Calculations on a free-standing 1.16 nm thick (110) film of Ta2Si (I4/mcm) (11 atomic layers, both faces Ta-terminated and cut 0.75 Å above the next Si layer, 300 K, current along [001]) with DFT (r2SCAN) (remark: not checked against measurements) yield a ballistic conductance per width of 10.1 G₀/nm, a ballistic conductance per cross-sectional area of 0.674 ×10¹⁵ S/m², a ratio to the bulk's ballistic conductance per area of 1.30 and a ratio to the bulk's conductivity (at the same constant relaxation time) of 1.13. With DFT (r2SCAN), we obtain for a free-standing 1.16 nm thick (0001) film of Ti (P63/mmc) (5 atomic layers, 300 K, current along [1-100]) (remark: not checked against measurements; magnetic here, unlike the bulk, perhaps spuriously; functionals differ widely on its moments) a ballistic conductance per width of 7.44 G₀/nm, a ballistic conductance per cross-sectional area of 0.497 ×10¹⁵ S/m², a ratio to the bulk's ballistic conductance per area of 0.836, a ratio to the bulk's conductivity (at the same constant relaxation time) of 0.739 and a share of the ballistic conductance in the better-conducting spin channel of 50 %. Calculations on an isolated 1.24 nm thick (111) slab of titanium disilicide (Fddd, orthorhombic) (a < b < c setting, 20 atomic layers, Si-terminated on both faces with the cut 0.28 Å above the next Si layer, ordered H adlayer of 4.4 atoms/nm² on the top face, 300 K, current along [1-10]) with PBEsol on rescaled r²SCAN geometries (remark: not checked against measurements) yield a ballistic conductance per width (Fermi level shifted by -0.2 eV) of 6.57 G₀/nm, a ballistic conductance per width (Fermi level shifted by -0.1 eV) of 6.06 G₀/nm, a ballistic conductance per width (Fermi level shifted by +0.1 eV) of 5.10 G₀/nm and a ballistic conductance per width (Fermi level shifted by +0.2 eV) of 4.73 G₀/nm. With PBEsol on rescaled r²SCAN geometries, we obtain for an isolated 4.94 nm thick (110) slab of tungsten (Im-3m, cubic) (22-monolayer film, J ∥ [001], 300 K) (remark: not checked against measurements) a ballistic conductance per width (Fermi level shifted by -0.2 eV) of 60.1 G₀/nm, a ballistic conductance per width (Fermi level shifted by -0.1 eV) of 61.5 G₀/nm, a ballistic conductance per width (Fermi level shifted by +0.1 eV) of 69.9 G₀/nm and a ballistic conductance per width (Fermi level shifted by +0.2 eV) of 75.6 G₀/nm. Calculations on an isolated 0.71 nm thick (111) slab of silver (Fm-3m, cubic) (3 layers of atoms, upper face decorated with ordered oxygen adatoms (6.9 nm⁻²), J ∥ [1-21], T = 300 K) with RPBE on rescaled r²SCAN geometries (remark: not checked against measurements) yield a ballistic conductance per width of 5.31 G₀/nm, a ballistic conductance per cross-sectional area of 0.565 ×10¹⁵ S/m², a ratio to the bulk's ballistic conductance per area of 0.681, a ratio to the bulk's conductivity (at the same constant relaxation time) of 0.370, a share of the ballistic conductance in the majority spin channel of 55 % and a ratio to the clean film's ballistic conductance (along the same crystal direction) of 0.650. With RPBE on rescaled r²SCAN geometries, we obtain for a free-standing 1.13 nm thick (112) film of NbAs (I41md) (10 atomic layers, unlike faces with the top one Nb-terminated, with 3.2 H atoms/nm² adsorbed in an ordered layer on the top face, 300 K, current along [11-1]) (remark: not checked against measurements; functionals differ widely on its moments; a lower magnetic state may have been missed) a ballistic conductance per width (Fermi level shifted by -0.2 eV) of 1.74 G₀/nm, a ballistic conductance per width (Fermi level shifted by -0.1 eV) of 2.48 G₀/nm, a ballistic conductance per width (Fermi level shifted by +0.1 eV) of 2.24 G₀/nm and a ballistic conductance per width (Fermi level shifted by +0.2 eV) of 2.90 G₀/nm. Calculations on an isolated 1.32 nm thick (0001) slab of niobium disilicide (P6222, hexagonal) (6-monolayer film, J ∥ [11-20], 300 K) with RPBE on rescaled r²SCAN geometries (remark: not checked against measurements) yield a ballistic conductance per width (Fermi level shifted by -0.2 eV) of 8.11 G₀/nm, a ballistic conductance per width (Fermi level shifted by -0.1 eV) of 8.73 G₀/nm, a ballistic conductance per width (Fermi level shifted by +0.1 eV) of 7.76 G₀/nm and a ballistic conductance per width (Fermi level shifted by +0.2 eV) of 8.18 G₀/nm. With RPBE on rescaled r²SCAN geometries, we obtain for an isolated 1.22 nm thick (100) slab of PtAl (P213, cubic) (10 atomic layers, Al/Pt termination on both surfaces, each cut 0.92 Å above the next Al/Pt layer, ordered Cl adlayer on the top surface at 4.2 atoms/nm², T = 300 K, transport along the higher-conductance in-plane <100> direction) (remark: not checked against measurements) a ballistic conductance per width (Fermi level shifted by -0.2 eV) of 5.80 G₀/nm, a ballistic conductance per width (Fermi level shifted by -0.1 eV) of 3.94 G₀/nm, a ballistic conductance per width (Fermi level shifted by +0.1 eV) of 4.84 G₀/nm and a ballistic conductance per width (Fermi level shifted by +0.2 eV) of 5.09 G₀/nm. Calculations on an isolated 1.7 nm thick (010) slab of hafnium disilicide (Cmcm, orthorhombic) ([001] transport at 300 K, 11 atomic layers, two Si-terminated surfaces with an as-cut outer Si–Hf interlayer distance of 2.10 Å) with RPBE on rescaled r²SCAN geometries (remark: not checked against measurements) yield a ballistic conductance per width (Fermi level shifted by -0.2 eV) of 13.2 G₀/nm, a ballistic conductance per width (Fermi level shifted by -0.1 eV) of 13.2 G₀/nm, a ballistic conductance per width (Fermi level shifted by +0.1 eV) of 11.6 G₀/nm and a ballistic conductance per width (Fermi level shifted by +0.2 eV) of 11.4 G₀/nm. With DFT (r2SCAN), we obtain for an isolated 1.26 nm thick (101) slab of Ru2Al3 (I4/mmm, tetragonal) (21 atomic planes thick, aluminum outermost on each side, initially 0.58 Å from the aluminum plane beneath, conduction along [1-1-1] at 300 K) (remark: not checked against measurements) a ballistic conductance per width of 5.15 G₀/nm, a ballistic conductance per cross-sectional area of 0.316 ×10¹⁵ S/m², a ratio to the bulk's ballistic conductance per area of 0.966 and a ratio to the bulk's conductivity (at the same constant relaxation time) of 0.750. With RPBE on rescaled r²SCAN geometries, we obtain for an isolated 0.66 nm thick (0001) slab of tantalum disilicide (P6222, hexagonal) (3-monolayer film, J ∥ [11-20], 300 K) (remark: not checked against measurements) a ballistic conductance per width (Fermi level shifted by -0.2 eV) of 6.81 G₀/nm, a ballistic conductance per width (Fermi level shifted by -0.1 eV) of 7.03 G₀/nm, a ballistic conductance per width (Fermi level shifted by +0.1 eV) of 5.46 G₀/nm and a ballistic conductance per width (Fermi level shifted by +0.2 eV) of 5.14 G₀/nm. With RPBE on rescaled r²SCAN geometries, we obtain for an isolated 1.1 nm thick (100) slab of cobalt monosilicide (P213, cubic) (20 atomic planes, top and bottom Co/Si-terminated and truncated 0.87 Å above the next Co/Si plane, ordered Cl adatoms on the top face at a coverage of 5.2 nm⁻², 300 K, in-plane transport along the less conducting <100> axis) (remark: not checked against measurements; functionals differ widely on its moments) a ballistic conductance per width of 2.75 G₀/nm, a ballistic conductance per cross-sectional area of 0.192 ×10¹⁵ S/m², a ratio to the bulk's ballistic conductance per area of 2.54, a ratio to the bulk's conductivity (at the same constant relaxation time) of 1.76, a share of the ballistic conductance in the majority spin channel of 49 % and a ratio to the clean film's ballistic conductance (along the same crystal direction) of 0.690. With DFT (r2SCAN), we obtain for an isolated 1.75 nm thick (110) slab of hafnium nitride (Fm-3m, cubic) (11-monolayer film, J ∥ [001], 300 K) (remark: not checked against measurements; magnetic here, unlike the bulk, perhaps spuriously) a ballistic conductance per width (Fermi level shifted by -0.2 eV) of 17.6 G₀/nm, a ballistic conductance per width (Fermi level shifted by -0.1 eV) of 18.9 G₀/nm, a ballistic conductance per width (Fermi level shifted by +0.1 eV) of 20.4 G₀/nm and a ballistic conductance per width (Fermi level shifted by +0.2 eV) of 21.3 G₀/nm. With PBEsol on rescaled r²SCAN geometries, we obtain for an isolated 2.94 nm thick (110) slab of molybdenum disilicide (I4/mmm, tetragonal) (13 layers of atoms, upper face decorated with ordered hydrogen adatoms (5.6 nm⁻²), J ∥ [1-10], T = 300 K) (remark: not checked against measurements) a ballistic conductance per width of 9.03 G₀/nm, a ballistic conductance per cross-sectional area of 0.238 ×10¹⁵ S/m², a ratio to the bulk's ballistic conductance per area of 1.96, a ratio to the bulk's conductivity (at the same constant relaxation time) of 1.48 and a ratio to the clean film's ballistic conductance (along the same crystal direction) of 0.976. Calculations on an isolated 0.42 nm thick (10-11) slab of rhenium (P63/mmc, hexagonal) (4 atomic layers, both surfaces Re-terminated and cleaved 0.35 Å above the next layer, T = 300 K, transport along [1-210]) with PBEsol on rescaled r²SCAN geometries (remark: not checked against measurements) yield a ballistic conductance per width (Fermi level shifted by -0.2 eV) of 10.3 G₀/nm, a ballistic conductance per width (Fermi level shifted by -0.1 eV) of 9.07 G₀/nm, a ballistic conductance per width (Fermi level shifted by +0.1 eV) of 9.02 G₀/nm and a ballistic conductance per width (Fermi level shifted by +0.2 eV) of 9.98 G₀/nm. Calculations on an isolated 1.19 nm thick (111) slab of gold (Fm-3m, cubic) (5 layers of atoms, upper face decorated with ordered fluorine adatoms (6.8 nm⁻²), J ∥ [1-21], T = 300 K) with DFT (r2SCAN) (remark: not checked against measurements) yield a ballistic conductance per width (Fermi level shifted by -0.2 eV) of 10.7 G₀/nm, a ballistic conductance per width (Fermi level shifted by -0.1 eV) of 11.0 G₀/nm, a ballistic conductance per width (Fermi level shifted by +0.1 eV) of 11.6 G₀/nm and a ballistic conductance per width (Fermi level shifted by +0.2 eV) of 11.4 G₀/nm. Calculations on a free-standing 0.68 nm thick (111) film of ScAl (Pm-3m) (7 atomic layers, both faces Al-terminated, 300 K, current along [10-1]) with RPBE on rescaled r²SCAN geometries (remark: not checked against measurements) yield a ballistic conductance per width (Fermi level shifted by -0.2 eV) of 4.39 G₀/nm, a ballistic conductance per width (Fermi level shifted by -0.1 eV) of 2.66 G₀/nm, a ballistic conductance per width (Fermi level shifted by +0.1 eV) of 3.25 G₀/nm and a ballistic conductance per width (Fermi level shifted by +0.2 eV) of 2.46 G₀/nm. With PBEsol on rescaled r²SCAN geometries, we obtain for an isolated 2.97 nm thick (112) slab of titanium trialuminide (I4/mmm, tetragonal) (TiAl3-type structure, 13 atomic layers, 300 K, conduction along [1-10]) (remark: not checked against measurements; functionals differ widely on its moments) a ballistic conductance per width (Fermi level shifted by -0.2 eV) of 13.9 G₀/nm, a ballistic conductance per width (Fermi level shifted by -0.1 eV) of 12.6 G₀/nm, a ballistic conductance per width (Fermi level shifted by +0.1 eV) of 11.3 G₀/nm and a ballistic conductance per width (Fermi level shifted by +0.2 eV) of 11.4 G₀/nm. Calculations on an isolated 1.06 nm thick (01-12) slab of Pt2Al3 (P-3m1, trigonal) (15-monolayer film, J ∥ [01-1-1], 300 K) with PBEsol + non-self-consistent spin-orbit coupling on rescaled r²SCAN geometries (remark: not checked against measurements) yield a ballistic conductance per width (Fermi level shifted by -0.2 eV) of 4.31 G₀/nm, a ballistic conductance per width (Fermi level shifted by -0.1 eV) of 3.21 G₀/nm, a ballistic conductance per width (Fermi level shifted by +0.1 eV) of 2.81 G₀/nm and a ballistic conductance per width (Fermi level shifted by +0.2 eV) of 2.75 G₀/nm. With PBEsol + non-self-consistent spin-orbit coupling on rescaled r²SCAN geometries, we obtain for an isolated 0.83 nm thick (101) slab of iridium monosilicide (Pnma, orthorhombic) ([10-1] transport at 300 K, 12 atomic layers, two Ir-terminated surfaces with an as-cut outer Ir–Si interlayer distance of 0.21 Å) (remark: not checked against measurements; functionals differ widely on its moments) a ballistic conductance per width (Fermi level shifted by -0.2 eV) of 2.97 G₀/nm, a ballistic conductance per width (Fermi level shifted by -0.1 eV) of 3.52 G₀/nm, a ballistic conductance per width (Fermi level shifted by +0.1 eV) of 3.98 G₀/nm and a ballistic conductance per width (Fermi level shifted by +0.2 eV) of 4.22 G₀/nm. With PBEsol on rescaled r²SCAN geometries, we obtain for an isolated 1.49 nm thick (11-20) slab of Al3Ir (P63/mmc, hexagonal) (7-monolayer film, J ∥ [0001], 300 K) (remark: not checked against measurements) a ballistic conductance per width (Fermi level shifted by -0.2 eV) of 4.34 G₀/nm, a ballistic conductance per width (Fermi level shifted by -0.1 eV) of 4.27 G₀/nm, a ballistic conductance per width (Fermi level shifted by +0.1 eV) of 4.43 G₀/nm and a ballistic conductance per width (Fermi level shifted by +0.2 eV) of 4.99 G₀/nm. Calculations on an isolated 1.43 nm thick (112) slab of diplatinum silicide (I4/mmm, tetragonal) (7-monolayer film, J ∥ [1-10], 300 K) with PBEsol on rescaled r²SCAN geometries (remark: not checked against measurements) yield a ballistic conductance per width (Fermi level shifted by -0.2 eV) of 7.52 G₀/nm, a ballistic conductance per width (Fermi level shifted by -0.1 eV) of 7.58 G₀/nm, a ballistic conductance per width (Fermi level shifted by +0.1 eV) of 7.21 G₀/nm and a ballistic conductance per width (Fermi level shifted by +0.2 eV) of 6.94 G₀/nm. With DFT (r2SCAN), we obtain for an isolated 1.14 nm thick (10-10) slab of Cu2Al3 (P-3m1, trigonal) (10 atomic planes, both outermost planes Al, [0001] transport at 300 K) (remark: not checked against measurements) a ballistic conductance per width of 4.69 G₀/nm, a ballistic conductance per cross-sectional area of 0.320 ×10¹⁵ S/m², a ratio to the bulk's ballistic conductance per area of 0.602 and a ratio to the bulk's conductivity (at the same constant relaxation time) of 0.307. Calculations on an isolated 1.39 nm thick (111) slab of titanium aluminide (P4/mmm, tetragonal) (hkl and uvw in the 4-atom cell basis, number of atomic layers = 6, temperature 300 K, transport direction [1-10]) with RPBE on rescaled r²SCAN geometries (remark: not checked against measurements; a lower magnetic state may have been missed) yield a ballistic conductance per width (Fermi level shifted by -0.2 eV) of 10.4 G₀/nm, a ballistic conductance per width (Fermi level shifted by -0.1 eV) of 9.50 G₀/nm, a ballistic conductance per width (Fermi level shifted by +0.1 eV) of 9.07 G₀/nm and a ballistic conductance per width (Fermi level shifted by +0.2 eV) of 9.86 G₀/nm. Calculations on a free-standing 0.46 nm thick (010) film of RhSi (Pnma) (3 atomic layers, 300 K, current along [100]) with PBEsol + non-self-consistent spin-orbit coupling on rescaled r²SCAN geometries (remark: not checked against measurements; functionals differ widely on its moments; run without spin, though it may be magnetic) yield a ballistic conductance per width (Fermi level shifted by -0.2 eV) of 1.96 G₀/nm, a ballistic conductance per width (Fermi level shifted by -0.1 eV) of 2.64 G₀/nm, a ballistic conductance per width (Fermi level shifted by +0.1 eV) of 2.78 G₀/nm and a ballistic conductance per width (Fermi level shifted by +0.2 eV) of 2.80 G₀/nm. With PBEsol on rescaled r²SCAN geometries, we obtain for a free-standing 1.14 nm thick (110) film of Cu (Fm-3m) (9 atomic layers, with 5.5 Cl atoms/nm² adsorbed in an ordered layer on the top face, 300 K, current along [001]) (remark: not checked against measurements) a ballistic conductance per width of 11.9 G₀/nm, a ballistic conductance per cross-sectional area of 0.810 ×10¹⁵ S/m², a ratio to the bulk's ballistic conductance per area of 0.725, a ratio to the bulk's conductivity (at the same constant relaxation time) of 0.548 and a ratio to the clean film's ballistic conductance (along the same crystal direction) of 0.836. Calculations on a free-standing 2.94 nm thick (11-20) film of TaN (P-6m2) (20 atomic layers, 300 K, current along [0001]) with PBEsol on rescaled r²SCAN geometries (remark: not checked against measurements) yield a ballistic conductance per width (Fermi level shifted by -0.2 eV) of 7.62 G₀/nm, a ballistic conductance per width (Fermi level shifted by -0.1 eV) of 7.32 G₀/nm, a ballistic conductance per width (Fermi level shifted by +0.1 eV) of 7.06 G₀/nm and a ballistic conductance per width (Fermi level shifted by +0.2 eV) of 7.41 G₀/nm. Calculations on an isolated 1.75 nm thick (001) slab of dinickel silicide (Pnma, orthorhombic) ([100] transport at 300 K, 30 atomic layers, two Ni-terminated surfaces with an as-cut outer Ni–Si interlayer distance of 0.64 Å) with DFT (r2SCAN) (remark: not checked against measurements) yield a ballistic conductance per width (Fermi level shifted by -0.2 eV) of 10.0 G₀/nm, a ballistic conductance per width (Fermi level shifted by -0.1 eV) of 10.6 G₀/nm, a ballistic conductance per width (Fermi level shifted by +0.1 eV) of 10.6 G₀/nm and a ballistic conductance per width (Fermi level shifted by +0.2 eV) of 11.3 G₀/nm. Calculations on an isolated 0.65 nm thick (0001) slab of osmium (P63/mmc, hexagonal) (3 layers of atoms, upper face decorated with ordered fluorine adatoms (7.7 nm⁻²), J ∥ [1-100], T = 300 K) with RPBE on rescaled r²SCAN geometries (remark: not checked against measurements) yield a ballistic conductance per width (Fermi level shifted by -0.2 eV) of 9.70 G₀/nm, a ballistic conductance per width (Fermi level shifted by -0.1 eV) of 9.33 G₀/nm, a ballistic conductance per width (Fermi level shifted by +0.1 eV) of 9.61 G₀/nm and a ballistic conductance per width (Fermi level shifted by +0.2 eV) of 9.80 G₀/nm. With RPBE on rescaled r²SCAN geometries, we obtain for an isolated 3 nm thick (010) slab of nickel monosilicide (Pnma, orthorhombic) (18 layers of atoms, upper face decorated with ordered hydrogen adatoms (3.5 nm⁻²), J ∥ [001], T = 300 K) (remark: not checked against measurements) a ballistic conductance per width of 13.9 G₀/nm, a ballistic conductance per cross-sectional area of 0.353 ×10¹⁵ S/m², a ratio to the bulk's ballistic conductance per area of 0.720, a ratio to the bulk's conductivity (at the same constant relaxation time) of 0.468 and a ratio to the clean film's ballistic conductance (along the same crystal direction) of 0.896. With DFT (r2SCAN), we obtain for a free-standing 4.91 nm thick (110) film of Mo (Im-3m) (22 atomic layers, 300 K, current along [001]) (remark: not checked against measurements) a ballistic conductance per width of 77.8 G₀/nm, a ballistic conductance per cross-sectional area of 1.23 ×10¹⁵ S/m², a ratio to the bulk's ballistic conductance per area of 0.997 and a ratio to the bulk's conductivity (at the same constant relaxation time) of 0.922. With r²SCAN on rescaled PBEsol geometries, we obtain for an isolated 1.19 nm thick (0001) slab of cobalt (P63/mmc, hexagonal) (6 layers of atoms, upper face decorated with ordered oxygen adatoms (9.6 nm⁻²), J ∥ [11-20], T = 300 K) (remark: not checked against measurements) a ballistic conductance per width (Fermi level shifted by -0.2 eV) of 11.6 G₀/nm, a ballistic conductance per width (Fermi level shifted by -0.1 eV) of 11.4 G₀/nm, a ballistic conductance per width (Fermi level shifted by +0.1 eV) of 12.0 G₀/nm and a ballistic conductance per width (Fermi level shifted by +0.2 eV) of 12.8 G₀/nm.